DFT results

| Compound | Symmetry | System | Method | Surface formation energy [J/m2] |
|---|---|---|---|---|
| (1 1 0) GeSiS$_4$ surface | I-4, no. 82 | terminated by half a plane of Ge, with S beneath | r²SCAN | 0.6 |
| Cu3N | Pm-3m | (100) surface, ending in half a plane of Cu over Cu2N | r²SCAN | 1.4 |
| (10-10) wurtzite BP surface | - | BP-terminated, with BP beneath | r²SCAN | 1.6 |
| Sc$_3$IrC$_4$ (scandium iridium carbide) | Immm, no. 71 | (1 0 0) slab, Sc$_3$IrC$_4$-terminated, with Sc$_3$IrC$_4$ beneath | r²SCAN | 2.3 |